Calculations on a hexagonal NbAu2(10-10) contact to cubic SrMnO3(111) with r²SCAN+rVV10 with HSE06 band edges (remark: this method failed a lab check: a barrier's change between two metals on one substrate) yield an electron Schottky barrier of 0.28 eV and a hole Schottky barrier of 1.67 eV.

Calculations on the MgS/HgxMg1−xS (x = 0.1875) heterojunction, pseudomorphic on GaAs(001) with HSE06 + spin-orbit coupling yield a conduction band step from MgS to Hg0.1875Mg0.8125S of -0.845 eV, a valence band step from Hg0.1875Mg0.8125S to MgS of -0.494 eV, a calculated band gap E_g of MgS of 4.534 eV and a calculated band gap E_g of Hg0.1875Mg0.8125S of 3.195 eV.

With r²SCAN+rVV10, we obtain for Rh(111) in contact with SnO2(110) (remark: this method failed a lab check: a work of adhesion's change between two substrates) a W_sep of 1.89 J/m², a W_adh (upper limit 2 × metal surface energy) of 1.89 J/m² and a contact angle of 107 deg.

Calculations on Hg0.1875Cd0.8125S/Hg0.375Cd0.625S on InP(001) with HSE06 + spin-orbit coupling yield a conduction band step from Hg0.1875Cd0.8125S to Hg0.375Cd0.625S of -0.217 eV, a valence band step from Hg0.375Cd0.625S to Hg0.1875Cd0.8125S of -0.140 eV, a calculated band gap E_g of Hg0.1875Cd0.8125S of 1.727 eV and a calculated band gap E_g of Hg0.375Cd0.625S of 1.370 eV.

With r²SCAN+rVV10, we obtain for hexagonal Zr(0001) on rhombohedral Ga3PO7(11-20) a shortest interfacial contact distance of 2.00 Å.

With r²SCAN+rVV10 with HSE06 band edges, we obtain for a xenotime TbPO4(100)/tetragonal La2O2Te(101) heterostructure (remark: 4f levels left out) a valence band step from La2O2Te to TbPO4 of -4.28 eV and a conduction band step from La2O2Te to TbPO4 of 1.01 eV.

Calculations on a-ZrO2 covered by crystalline Ta3Lu with r²SCAN (remark: a learned potential made the glass) yield an electrode work function (WF) after interface cleavage of 4.000 eV and an unrelaxed W_sep of 4.277 J/m².

With r²SCAN with HSE06 band edges, we obtain for amorphous Si3N4 on GaN(000-1) (remark: this method missed its lab check) a valence-band offset ΔE_v (barrier for holes) of -0.14 eV and a CBM of Si3N4 above the VBM of GaN of 3.91 eV. Experimentally, the interface of GaN with Si3N4 has a valence band offset of 0.6 eV (Si3N4's edge is the higher, MBE film, in situ XPS).

Calculations on a bilayer with SnSe2 on top of MoS2 with HSE06 with r²SCAN's spin-orbit shift yield a calculated band gap E_g of MoS2 of 2.074 eV and a calculated band gap E_g of SnSe2 of 1.452 eV.

Calculations on interfacial O occupying the N site at the Pd(001)/GaN(0001) contact (1.42×10¹⁴/cm²) with HSE06 (remark: the reference site may not be converged; a lone dopant may differ; an idealized interface; the same calculation in r2SCAN failed its lab check on Si and Ge) yield an energy to transfer the dopant from the GaN interior to the interface of -1.77 eV.

With HSE06 + spin-orbit coupling, we obtain for GaAs0.9375P0.0625/In0.3125Al0.6875As0.125P0.875 on GaAs(001) a conduction band step from GaAs0.9375P0.0625 to In0.3125Al0.6875As0.125P0.875 of -0.007 eV, a valence band step from In0.3125Al0.6875As0.125P0.875 to GaAs0.9375P0.0625 of 0.714 eV, a calculated band gap E_g of GaAs0.9375P0.0625 of 1.354 eV and a calculated band gap E_g of In0.3125Al0.6875As0.125P0.875 of 2.061 eV.

With r²SCAN+rVV10 with HSE06 band edges, we obtain for a monoclinic Nb2O5(100)/rhombohedral GeSb2Te4(0001) heterostructure a valence band step from GeSb2Te4 to Nb2O5 of -3.82 eV.

Calculations on a-Al2O3 covered by Sn with r²SCAN (remark: a learned potential made the glass) yield an electrode work function (WF) after interface cleavage of 4.192 eV and an unrelaxed W_sep of 0.472 J/m².

Calculations on Im-3m Fe(100) on Fm-3m MgO(100) with r²SCAN+rVV10 yield a shortest interfacial contact distance of 2.10 Å and a potential step due to the interface dipole of 1.88 eV.

Calculations on amorphous Pr0.7Al0.3O1.5 on GaN with r²SCAN with hybrid band edges (remark: a learned potential made the glass; this method failed a lab check: barrier for electrons; 4f levels left out) yield a conduction-band offset ΔE_c (barrier for electrons) of 1.749 eV.

Calculations on tetragonal PrOBr(001) on orthorhombic Zn2SnO4(010) [spinel (110)] with r²SCAN+rVV10 yield a W_sep of 0.34 J/m², a shortest interfacial contact distance of 3.06 Å and a potential step due to the interface dipole of -0.82 eV.

Calculations on a Zr/Ge(111) Schottky junction with r²SCAN with HSE06 band edges yield an electron Schottky barrier of 0.49 eV and a hole Schottky barrier of 0.17 eV.

With r²SCAN+rVV10 with HSE06 band edges, we obtain for Ru(0001) on GaN(10−10) (wurtzite structure) an electron Schottky barrier of 1.45 eV. Experimentally, Ru on GaN has a Schottky barrier for electrons of 0.73 eV (n-type, Pt/Ru bilayer contact, I-V).

Calculations on ErAs on InAlP2(001) with r²SCAN yield an interfacial energy of -0.22 J/m².

With a dielectric-dependent hybrid + spin-orbit coupling, we obtain for PbSnO3/CaSnO3 on PrScO3(001) (remark: this method failed a lab check: barrier for electrons) a conduction band step from PbSnO3 to CaSnO3 of 0.256 eV.

Calculations on a tetragonal CoPt(001) contact to tetragonal Zn3P2(001) with r²SCAN+rVV10 with HSE06 band edges (remark: this method failed a lab check: a barrier's change between two metals on one substrate) yield an electron Schottky barrier of 0.87 eV and a hole Schottky barrier of 0.30 eV.

With r²SCAN with HSE06 band edges, we obtain for a V/β-Ga2O3(010) Schottky junction (remark: this method failed its lab check) an electron Schottky barrier of 0.14 eV and a hole Schottky barrier of 4.04 eV.

Calculations on a hexagonal Ru(10-10) contact to rhombohedral CuFeO2(11-20) with r²SCAN+rVV10 with HSE06 band edges (remark: this method failed a lab check: a barrier's change between two metals on one substrate) yield an electron Schottky barrier of 0.68 eV and a hole Schottky barrier of 1.04 eV.

With r²SCAN, we obtain for Sn substituting for Ge or Si at the Si0.75Ge0.25/Si(001) heterointerface (0.42×10¹⁴/cm²) (remark: the alloy is an ordered stand-in) a solute segregation energy ΔE_seg referenced to a bulk-like site in Si of -0.02 eV, an energy to transfer the dopant from the Si0.75Ge0.25 interior to the interface of -0.01 eV and a change in the band offsets of Si0.75Ge0.25 relative to Si of 0.00 eV.